First-principles data

bare ruthenium(0001), reaction HfCp2Me2 → C12H15Hf* + H* (by C-H scission; HfCp2Me2 = bis(cyclopentadienyl)dimethylhafnium) at a full inhibitor layer of aniline (bound by aniline → C6H6N* + ½ H2; 1.9 per nm²), 1.57 nm² cell, gas at 10 Pa by transition-state theory on optB88-vdW//r2SCAN+rVV10 (remark: not checked against measurements; with estimated vibrations) -> Arrhenius E_a of the reaction from the adsorbed state at 250 °C 0.30 eV, base-10 logarithm of the unimolecular rate constant from the adsorbed state in s⁻¹ at 250 °C 7.6, log10(k_rev/s⁻¹) at 250 °C 5.5, log10 of the reactive uptake coefficient at 250 °C -2.2
OH-covered m-HfO₂(1̄11) (terminal hydroxyls: 2.3 nm⁻², bridging hydroxyls: 2.3 nm⁻²), reaction [C6H5N]H* + Hf(NMe2)4 → [C6H5N]Hf(NMe2)3* + HNMe2 (Hf(NMe2)4 = tetrakis(dimethylamido)hafnium) at a full inhibitor layer of aniline (bound by aniline + OH* → C6H6N* + H2O; 4.6 per nm²), less one molecule per cell,, 1.31 nm² cell by optB88-vdW//r2SCAN+rVV10 (remark: not checked against measurements; from a constrained structure, not a true saddle) -> apparent activation energy relative to the separated reactants 3.24 eV, barrier height measured from the adsorbed state 4.19 eV
bare Cu(111), (2,4-dimethylpentadienyl)(ethylcyclopentadienyl)ruthenium adsorbed on a full inhibitor layer of butanethiol (bound by BuSH → C4H9S* + ½ H2; 6.1 per nm²), 1.48 nm² cell, gas at 10 Pa by transition-state theory on optB88-vdW//r2SCAN+rVV10 (remark: not checked against measurements; with estimated vibrations) -> log10 of the equilibrium fractional coverage by the intact molecule at 250 °C, ignoring reactions -10.1
bare W(110), reaction [C4H9S]* + SiH(NMe2)3 → NMe2* + [C4H9S]SiH(NMe2)2 (SiH(NMe2)3 = tris(dimethylamino)silane) at a full inhibitor layer of butanethiol (bound by BuSH → C4H9S* + ½ H2; 6.1 per nm²), less one molecule per cell,, 1.48 nm² cell, gas at 10 Pa by transition-state theory on optB88-vdW//r2SCAN+rVV10 (remark: not checked against measurements; from a constrained structure, not a true saddle; the reference layer relaxed to a lower form; with estimated vibrations) -> base-10 logarithm of the unimolecular rate constant from the adsorbed state in s⁻¹ at 250 °C -35.2
bare TiN(100) slab, reaction [C6H6N]* + WOCl4 → Cl* + [C6H6N]WOCl3 at a full inhibitor layer of aniline (bound by aniline → C6H6N* + ½ H2; 4.5 per nm²), 1.78 nm² cell by optB88-vdW//r2SCAN+rVV10 (remark: not checked against measurements; other bonds change too) -> ΔE_r for non-interacting reactants going to non-interacting products 0.55 eV
amorphous Si₃N₄ with 4.3×10¹⁴ cm⁻² NH₂ and 4.3×10¹⁴ cm⁻² NH, H2O adsorbed on a full inhibitor layer of butanoic acid (bound by nPrCOOH + NH2* → C4H7O2* + NH3; 4.3 per nm²), 1.16 nm² cell by transition-state theory on ωB97M-V//r2SCAN+rVV10 (remark: r2SCAN+rVV10 missed its lab check on layers' densities and losses; one patch of a glass that a learned potential made; the slab has a lower form) -> Arrhenius parameter E_a of molecular desorption at 250 °C 0.51 eV, log10 of the molecular desorption rate constant in s⁻¹ at 150 °C 9.8, log10 of the molecular desorption rate constant in s⁻¹ at 250 °C 11.0, log10 of the molecular desorption rate constant in s⁻¹ at 350 °C 11.7, log10 of the molecular desorption rate constant in s⁻¹ at 450 °C 12.3
a-SiO₂ with a Si-CH₃ coverage of 4.1 nm⁻², reaction Mo(PhEt)2 → Mo(PhEt)* + PhEt (Mo(PhEt)2 = bis(ethylbenzene)molybdenum), 1.45 nm² cell by r2SCAN+rVV10 (remark: not checked against measurements; may include the release of crowding strain; one patch of a glass that a learned potential made; the slab may have a lower form) -> ΔE_r for non-interacting reactants going to non-interacting products 2.26 eV
amorphous Al2O3 with 7.2 OH per nm², reaction O-[C5H10F3Si]* + MoO2Cl2 → O-MoO2Cl* + [C5H10F3Si]Cl at a full inhibitor layer of (dimethylamino)dimethyl(3,3,3-trifluoropropyl)silane (bound by SiMe2(C2H4CF3)(NMe2) + H* → SiC5H10F3* + C2H7N; 1.8 per nm²), less one molecule per cell,, 1.11 nm² cell, gas at 10 Pa by transition-state theory on rev-vdW-DF2//r2SCAN+rVV10 (remark: not checked against measurements; one patch of a glass that a learned potential made; the slab has a lower form; with estimated vibrations) -> base-10 logarithm of the unimolecular rate constant from the adsorbed state in s⁻¹ at 400 °C 0.9